Calculated properties

The reaction Hf(NEtMe)4 → HfC12H32N4(H)* (in which the surface's O-H bond parts, with what it took from the surface in brackets; Hf(NEtMe)4 = tetrakis(ethylmethylamido)hafnium) at a full inhibitor layer of butylphosphonic acid (bound by BuPO3H2 + OH* → PC4H10O3* + H2O; 3.3 per nm²), less one molecule per cell, on a-HfO2 (6.7 OH/nm²) (1.19 nm² supercell, gas pressure 10 Pa) was studied in transition-state theory on HSE06-D3(BJ)//r2SCAN+rVV10 (remark: not checked against measurements; from a constrained structure, not a true saddle; one patch of a glass that a learned potential made; the product can fall back, so it assumes a further step that takes 1 s; with estimated vibrations), where its log10 of the net rate per site in s⁻¹ at 150 °C, ignoring competing reactions equals 2.1, its log10 of the net rate per site in s⁻¹ at 250 °C, ignoring competing reactions equals -1.3 and its log10 of the net rate per site in s⁻¹ at 350 °C, ignoring competing reactions equals -4.0.

Within transition-state theory on rev-vdW-DF2//r2SCAN+rVV10, the reaction [C3H7O]* + MoO2Cl2 → Cl* + [C3H7O]MoO2Cl at a full inhibitor layer of isopropanol (bound by iPrOH → C3H7O* + ½ H2; 5.0 per nm²) on clean (100)-oriented TiN surface (1.78 nm² supercell, gas pressure 10 Pa) (remark: not checked against measurements; from a constrained structure, not a true saddle; in the adsorbed product the ligand only bridges to the surface; its electronic state is in doubt; the adsorbed precursor is ionized, so this holds only at about one per cell; the products lie above the transition state; the top may be a constrained point on the way into the layer; with estimated vibrations) is found to have a log10 of the net rate per site in s⁻¹ at 250 °C, ignoring competing reactions of -8.2, a log10 of the net rate per site in s⁻¹ at 400 °C, ignoring competing reactions of -6.8 and a log10 of the net rate per site in s⁻¹ at 550 °C, ignoring competing reactions of -5.9.

Within transition-state theory on optB88-vdW//r2SCAN+rVV10, the reaction Mo(C6H6)2 → Mo(C6H6)* + C6H6* at a full inhibitor layer of butanethiol (bound by BuSH → C4H9S* + ½ H2; 6.1 per nm²) on W (110), bare (1.48 nm² supercell, gas pressure 10 Pa) (remark: not checked against measurements; a structure isn't fully relaxed; from a constrained structure, not a true saddle; the final products' energy is unknown; the inhibitors move aside, over an unknown barrier; with estimated vibrations) is found to have a log10 of the net rate per site in s⁻¹ at 150 °C, ignoring competing reactions of -103.1, a log10 of the net rate per site in s⁻¹ at 250 °C, ignoring competing reactions of -83.7 and a log10 of the net rate per site in s⁻¹ at 350 °C, ignoring competing reactions of -70.5.

Within transition-state theory on rev-vdW-DF2//r2SCAN+rVV10, the reaction Ru(EtCp)2 → Ru(EtCp)* + EtCp* (Ru(EtCp)2 = bis(ethylcyclopentadienyl)ruthenium) at a full inhibitor layer of p-toluidine (bound by toluidine → C7H8N* + ½ H2; 4.0 per nm²) on Cu (111), bare (1.48 nm² supercell, gas pressure 10 Pa) (remark: not checked against measurements; a surface atom is drawn up, over an unknown barrier; from a constrained structure, not a true saddle; the final products' energy is unknown; the inhibitors move aside, over an unknown barrier; with estimated vibrations) is found to have a log10 of the net rate per site in s⁻¹ at 150 °C, ignoring competing reactions of -41.2, a log10 of the net rate per site in s⁻¹ at 250 °C, ignoring competing reactions of -33.4 and a log10 of the net rate per site in s⁻¹ at 350 °C, ignoring competing reactions of -28.1.

Within transition-state theory on r2SCAN+rVV10, the reaction OH* + Si(OH)(OtBu)3 → C12H27O4Si* + H2O (Si(OH)(OtBu)3 = tris(tert-butoxy)(hydroxy)silane) at a full inhibitor layer of (dimethylamino)trimethylsilane (bound by SiMe3(NMe2) + H* → SiC3H9* + C2H7N; 2.8 per nm²), less one molecule per cell, on amorphous SiO2 with 4.1 OH per nm² (1.45 nm² cell, gas at 10 Pa) (remark: not checked against measurements; one patch of a glass that a learned potential made; the slab has a lower form; with estimated vibrations) is found to have a log10 of the net rate per site in s⁻¹ at 150 °C, ignoring competing reactions of -10.7, a log10 of the net rate per site in s⁻¹ at 250 °C, ignoring competing reactions of -9.3 and a log10 of the net rate per site in s⁻¹ at 350 °C, ignoring competing reactions of -8.3.

Within transition-state theory on r2SCAN+rVV10, the reaction Hf(NMe2)4 → C8H23HfN4* + H* (by C-H scission; Hf(NMe2)4 = tetrakis(dimethylamido)hafnium) at a full inhibitor layer of CF3C2H4SH (bound by CF3C2H4SH → C3H4SF3* + ½ H2; 5.7 per nm²), less one molecule per cell, on Ru (0001), bare (1.57 nm² supercell, gas pressure 10 Pa) (remark: not checked against measurements; a product has no bond to the surface, and might desorb; an unconfirmed saddle; assumes that the H is carried off; the reference layer relaxed to a lower form; with estimated vibrations) is found to have a log10 of the net rate per site in s⁻¹ at 150 °C, ignoring competing reactions of -18.6, a log10 of the net rate per site in s⁻¹ at 250 °C, ignoring competing reactions of -16.3 and a log10 of the net rate per site in s⁻¹ at 350 °C, ignoring competing reactions of -14.8.